Calculations on Mg₃CaO₄ [Pmmm] with PET-OMAD-S (machine-learned potential) yield a G_H of 104.2 GPa, a VRH-averaged elastic modulus E of 250.2 GPa, a polycrystalline Poisson's ratio ν (Hill average) of 0.201, a longitudinal sound velocity v_l (polycrystalline) of 8.922 km/s, a transverse acoustic velocity v_T in polycrystalline form of 5.459 km/s and a Debye temperature from elastic constants of 819.2 K.
Calculations on L12 Pt₃In [Pm-3m] with HISS (remark: without LO-TO splitting) yield a maximum zone-center phonon frequency (no LO-TO splitting) of 191 cm⁻¹.
With r2SCAN, we obtain for Zn₂HgGe₃As₆ [C2] a formation energy per atom of -0.11 eV atom⁻¹.
Calculations on Y3ScPt4Sb4 [P-43m] with PET-OMAD-S (machine-learned potential) yield a mean atomic volume of 22.7 Å3/atom.
Calculations on Sr₃TiAl₂O₉ [P-3m1] (-1% (0001) biaxial strain) with PBEsol yield a DOS within ~0.4 eV of E_F of 0.556 states/eV per atom, an E(ε) − E(0) of 2.349 meV atom⁻¹ and a mean biaxial stress (tension positive) of -3.452 GPa.
Calculations on AuCu₂In [P4/mmm] with PBEsol yield a Debye temperature from elastic constants of 239.4 K.
With vdW-DF2, we obtain for Ge₂BiSbTe₅ [Cm] a mean atomic volume of 38.2 Å3/atom.
Calculations on TiIr [Cmmm] (+1.5% (001) biaxial strain) with MACE-MPA-0 (machine-learned potential) yield a min. optical phonon freq. at Γ (imag. as negative) of 78.01 cm⁻¹.